DFT results

Formula & Case & Method & Remark & Passivation reaction energy (negative if exothermic) exchanging atoms with N2 molecules and H2 molecules (Fermi level at mid-gap of amorphous InGaZnO4) [eV] & Passivation reaction energy (negative if exothermic) from NH3, releasing H2 (Fermi level at mid-gap of amorphous InGaZnO4) [eV] \\
\hline
an O vacancy with added NH near the interface of amorphous SiO2 on amorphous InGaZnO4 & 0.8 Å into the amorphous InGaZnO4 from interface 1 & HSE06 & one site in one model; a lower structure may be missing; includes a wider rearrangement of the stack; not checked against measurements & 1.01 & 2.12 \\